DFT results

Formula & Space group & System & Functional & Maximum phase-matched effective nonlinear coefficient at 1064 nm [pm/V] & Phase-matched second-harmonic figure of merit d_eff²/n³ at a fundamental wavelength of 1064 nm [pm²/V²] & Kurtz–Perry effective NLO coefficient d$_{KP}$ at a fundamental wavelength of 1064 nm [pm/V] & Maximum SHG coefficient d for parallel pump and harmonic polarizations at 1064 nm [pm/V] \\
\hline
(PH$_4$)Cl·3HF & #146 & wavelength: 1064 & at 1064 nm, r²SCAN carried to HSE06's gap by Miller's rule & 0.00 & 0.00 & 1.26 & 1.86 \\
zinc beryllium aluminum oxide Zn$_3$BeAl$_8$O$_{16}$ & #186 & wavelength: 1064 & at 1064 nm, r²SCAN carried to HSE06's gap by Miller's rule & 0.00 & 0.00 & 0.08 & 0.09 \\